Within DFT-r2SCAN, CrPd6Sn (space group P4/mmm) is found to have a length of lattice vector a of 3.960 angstrom and a length of lattice vector c of 7.851 angstrom. Neutral O at an interstitial site in triclinic Hf3Ta2NbC6 (space group P-1, triclinic) (24-atom host supercell) was studied in DFT-HSE06, where its density of electronic states g(E) within roughly 0.4 eV on either side of the Fermi level equals 0.208 states/eV per atom. A neutral Pd vacancy in cubic ScHfPtPd (space group F-43m, cubic) (32-atom host supercell) was studied in DFT-r2SCAN, where its density of electronic states g(E) within roughly 0.4 eV on either side of the Fermi level equals 0.771 states/eV per atom. Hf3Ir2RhAl3 (space group P-62m) was studied in MACE-MPA-0 (machine-learned potential), where its E_f equals -0.9 eV atom⁻¹. F substituting for O in SrRuTeO6 (space group P312) (1 in 18) was studied in WC, where its cell spin magnetic moment equals 4.999 μB and its maximum local spin moment equals 1.202 μB. monoclinic Zn5In2TeSe7 (space group Cm, monoclinic) was studied in PET-OMAD-S+D3(BJ) (machine-learned potential), where its aggregate shear-wave velocity VS equals 2.014 km/s and its Debye temperature from elastic constants equals 232.5 K. A Pb-on-Sr substitution in orthorhombic SrH2O2 (space group Pnma, orthorhombic) (1-in-8 replacement) was studied in optB88-vdW (remark: doubtful: it includes the strain energy of another functional's geometry), where its substitution energy E_sub equals 4.7 eV. Within DFT-HSE06, the (10-10) hexagonal BaCrS3 surface (space group P63/mmc, hexagonal) (thickness t = 17.1 Å) is found to have a theoretical band gap Eg of 0.0 eV. the (101) tetragonal RuNi4Al5 surface (space group P4/m, tetragonal) (thickness t = 10.7 Å) was studied in DFT-HSE06 (remark: doubtful: it includes the strain energy of another functional's geometry), where its surface formation energy equals 2.4 J m⁻². Within r²SCAN+D3(BJ), neutral interstitial vanadium in cubic VF3 (space group Pm-3m, cubic) (32-atom host supercell) is found to have a density of electronic states g(E) within roughly 0.4 eV on either side of the Fermi level of 0.655 states/eV per atom, a spin polarisation in the vicinity of the Fermi level of 100 %, a cell spin magnetic moment of 21 μB and a maximum local spin moment of 2.838 μB. tetragonal FeCuO (space group P4/nmm, tetragonal) was studied in rVV10+SOC (remark: not the ground state), where its total magnetic moment per atom equals 1.1 Bohr magnetons per atom. the (0001) rhombohedral Ca2Pd6Si surface (space group R-3m, rhombohedral) (thickness t = 20.2 Å) was studied in PET-OMat-S (machine-learned potential) (remark: doubtful), where its surface formation energy equals 1.0 J m⁻². rhombohedral Zr2Ir3In2 (space group R-3m, rhombohedral) was studied in DFT-r2SCAN, where its density of electronic states g(E) within roughly 0.4 eV on either side of the Fermi level equals 0.310 states/eV per atom. The (311) surface of Pt (space group Fm-3m) (5.9 Å film) was studied in DFT-r2SCAN, where its WF equals 6.0 eV. When Pt (Fm-3m) is measured, the work function is 5.3 eV (electrode metal). Within r²SCAN+D3(BJ), a neutral N vacancy (site 9 of 9) in triclinic BiN9 (space group P-1, triclinic) (40-atom host supercell) is found to have a theoretical widest band gap in the vicinity of the Fermi level of 1.851 eV and a theoretical energy separation between the highest filled and lowest empty states of 0.494 eV. The (10-10) surface of CdGa2HfO6 (space group P-3m1) (5.9 Å film) was studied in DFT (LDA) (remark: doubtful: it includes the strain energy of another functional's geometry), where its surface formation energy equals 0.9 J m⁻². Within SCAN, rhombohedral Hf4Zr2TiN7 (space group R3m, rhombohedral) is found to have a density of electronic states g(E) within roughly 0.4 eV on either side of the Fermi level of 0.322 states/eV per atom. Within HSE06+D3, a sheet of hexagonal In2SeS (space group P63mc, hexagonal) (1-layer-thick film) is found to have a theoretical min. direct gap of 2.584 eV and a directional harmonic mean hole mass ⟨1/mh*⟩⁻¹ of 3.603 m0. Mo4S2Te3Se3 (space group Pm) was studied in rVV10, where its directional harmonic mean hole mass ⟨1/mh*⟩⁻¹ equals 1.200 m0, its Voigt–Reuss–Hill shear modulus equals 30.24 GPa, its Young's modulus (Voigt–Reuss–Hill average) equals 74.93 GPa, its highest Gamma-point phonon wavenumber of the calculated cell equals 369.7 cm⁻¹, its energy relative to the composition-weighted average of Mo2STe3 and Mo2SSe3 in their Pmn21 forms equals 15.96 meV atom⁻¹ and its ν_VRH equals 0.239. Within PET-MAD-S 1.6 (machine-learned potential), an Au-on-Pd substitution (site 3 of 4) in keithconnite (Pd20Te7) (1-in-20 replacement) is found to have a substitution energy E_sub of 0.7 eV. Within DFT-HSE06, a Br-on-Se substitution in rhombohedral Y2TeSe (space group R3m, rhombohedral) (1-in-7 replacement) is found to have a substitution energy E_sub of 2.3 eV. A neutral Al vacancy (next to 4 S) in orthorhombic AlPS2Se2 (space group P222, orthorhombic) (24-atom host supercell) was studied in r²SCAN+D3(BJ), where its mean radial displacement of the defect's first coordination shell (positive outward) equals -0.040 angstrom and its maximum host-atom displacement equals 0.735 angstrom. Within DD-r²SCANH, a Fe-on-Al substitution in β-Al2TiO5 (1-in-12 replacement) is found to have a theoretical widest band gap in the vicinity of the Fermi level of 5.531 eV, a theoretical energy separation between the highest filled and lowest empty states of 5.531 eV, a cell spin magnetic moment of 5 μB and a maximum local spin moment of 4.160 μB. the (010) orthorhombic TbSeO3Cl surface (space group Pnma, orthorhombic) (thickness t = 3.5 Å) was studied in DFT-HSE06, where its electron affinity equals 2.0 eV. Within PBEsol+DMFT, Na2Cu2CrTe4 (space group C2/m) is found to have a largest persistent d-electron local moment in the paramagnet of 3.491 μB and a maximum instantaneous local moment of a d shell of 3.688 μB. A Ge-on-Al substitution (site 2 of 3) in monoclinic TiCu6Al6 (space group C2/m, monoclinic) (1-in-12 replacement) was studied in DFT-PBEsol, where its density of electronic states g(E) within roughly 0.4 eV on either side of the Fermi level equals 0.316 states/eV per atom. Within DFT-r2SCAN, a neutral Fe vacancy in tetragonal Fe4Pt3Pd (space group P4/mmm, tetragonal) (32-atom cell, chemical potentials of the pure elements) (remark: doubtful: it includes the strain energy of another functional's geometry) is found to have a formation enthalpy of 1.5 eV. Neutral interstitial C in monoclinic Ge2SiC (space group Pm, monoclinic) (24-atom cell, chemical potentials of the pure elements) was studied in DFT (LDA) (remark: doubtful: it includes the strain energy of another functional's geometry), where its formation enthalpy equals 2.6 eV. A neutral Ge vacancy (site 2 of 4) in triclinic SnSi5C2Ge4 (space group P1, triclinic) (24-atom host supercell) was studied in DFT-r2SCAN, where its density of electronic states g(E) within roughly 0.4 eV on either side of the Fermi level equals 0.128 states/eV per atom. Within DFT-HSE06, rhombohedral SrMgAuAg (space group R3m, rhombohedral) is found to have a density of electronic states g(E) within roughly 0.2 eV on either side of the Fermi level of 0.389 states/eV per atom and an average electron speed at the Fermi level of 8.832 10⁵ m/s. A Zr-on-Sc substitution (next to 2 As and 3 S) in monoclinic Sc8As4S3 (space group C2/m, monoclinic) (1-in-16 replacement) was studied in r²SCAN+rVV10, where its density of electronic states g(E) within roughly 0.4 eV on either side of the Fermi level equals 0.400 states/eV per atom. Within optPBE-vdW, a (100) film of NiAgZn4 (about 13 Å thick ({001} on the underlying tetragonal axes)) is found to have a WF of 3.9 eV.